Simulation summary

Within HSE, Ba₃Sc₂ZrO₉ [P-3m1] is found to have an elastic modulus C33 of 221.7 GPa, an elastic modulus C44 of 78.37 GPa and a Voigt-Reuss-Hill Poisson ratio ν_VRH of 0.281.
Irᵢ⁰ in Ir₄Cu₃O₁₂ [Im-3] (simulation box of 38 atoms) was studied in HSE (remark: doubtful: the run may have ended in a false, metastable or unconverged electronic or spin state), where its electronic density of states near the Fermi level (within about 0.4 eV) equals 0.330 states/eV per atom.
The (1 0 0) face of SnGe₂ [I-4m2] (d_slab = 4.2 Å, hydrogen termination) was studied in GGA-PBEsol, where its ionization energy equals 4.78 eV.
O_P (site 3 of 4) in Ga₄Al₃P₇ [I-4m2] (14.3% O doping) was studied in r²SCAN, where its a-axis lattice constant equals 3.809 Å, its cell parameter along the c axis equals 36.74 Å, its average of the 4 shortest interatomic distances from the doping site equals 2.089 Å and its atomic volume change ΔΩ/Ω0 equals -6.662 %.
Mn2AlGa5 [C222] was studied in SevenNet-0 (machine-learned potential), where its cell volume per atom equals 15.0 A^3/atom.
The (311) surface of Pd3In [Pm-3m] (6.0 Å film) was studied in r²SCAN, where its electronic density of states near the Fermi level (within about 0.2 eV) equals 0.565 states/eV per atom.
Within MVS, Co_Se⁰ in Ti₆CoSe₂ [P31m] (simulation box of 27 atoms) is found to have an electronic density of states near the Fermi level (within about 0.4 eV) of 0.884 states/eV per atom.
The (11-20) surface of MgPbSnSe3 [P3m1] (6.2 Å film) was studied in HISS, where its conduction band minimum below the vacuum level equals 3.98 eV.
Within MACE-MPA-0 (machine-learned potential), Mg5Sc3 [I4/mmm] is found to have a formation energy of -0.03 eV atom⁻¹.
Within PET-OMat-S (machine-learned potential), V₂FePt₃ [Cmmm] (remark: not the ground state) is found to have a cell volume per atom of 14.0 A^3/atom.
Within r²SCAN, ordered Zn₀.₅Cd₀.₅SbTe₂Cl [C2/m] is found to have a cell volume per atom of 30.7 A^3/atom.
Within r²SCAN, HfTi₅CuTe₂ [Amm2] is found to have an average distance from Ti to its 11 nearest neighbors of 2.972 Å.
Within r²SCAN, In_Mo in CrV₂MoO₆ [R3] (1 in every 4 substituted) (remark: not the ground state; doubtful) is found to have a total spin moment ms of the cell of 19 μB and a max. atomic spin moment ms of 2.506 μB.
Within GGA-PBEsol, the (0 0 1) face of ZrPd₂Cu [Pmmn] (9.7-Å-thick slab) is found to have a work function of 3.85 eV.
V₃Se [Pm-3n] was studied in PBEsol+DMFT, where its maximum long-time d-shell magnetic moment in the paramagnetic phase equals 0.114 μB, its maximum instantaneous local moment of a d shell equals 1.862 μB and its quasiparticle mass renormalization equals 1.243.
Within r²SCAN, Ti_Nb (site 3 of 3) in Nb₇Au [P4/mmm] (1 in every 28 substituted) is found to have a substitutional energy of -0.23 eV.
Fe_Al⁰ (next to 6 Co and 2 Fe) in FeCo₅Al₆ [Cmmm] (simulation box of 36 atoms) was studied in LDA, where its electronic density of states near the Fermi level (within about 0.4 eV) equals 0.496 states/eV per atom, its degree of spin polarisation around EF equals 1.19 %, its total spin moment ms of the cell equals 4.197 μB and its max. atomic spin moment ms equals 2.523 μB.
Within HSE, Hᵢ⁰ in Zr₆AuBi₂ [P31m] (simulation box of 27 atoms) is found to have an electronic density of states near the Fermi level (within about 0.4 eV) of 0.490 states/eV per atom.
Within r²SCAN, Ru substituting for Ge in MgGeAs2 [I-42d] (1 in 8) is found to have a substitutional energy of 1.18 eV.
Within r²SCAN, Pd₂Ag₂Al [I4/mmm] is found to have a cell volume per atom of 15.5 A^3/atom.
The (010) surface of Co2Pt4CuAl [Cm] (4.1 Å film) was studied in HSE, where its electronic density of states near the Fermi level (within about 0.2 eV) equals 0.257 states/eV per atom, its degree of spin polarisation around EF equals 8.12 % and its max. atomic spin moment ms equals 2.607 μB.
Hf₃Ta₂S₂Se₈ [Cm] was studied in HSE06+D3(BJ), where its electronic density of states near the Fermi level (within about 0.4 eV) equals 0.223 states/eV per atom.
Within r²SCAN, the (10-10) face of CoPtF₆ [R-3] (4.3-Å-thick slab) is found to have a max. atomic spin moment ms of 3.042 μB.
Within r²SCAN, the (0 1 0) face of PbCuF₄ [C2/m] (11.5-Å-thick slab) (remark: doubtful) is found to have a work function of 7.26 eV.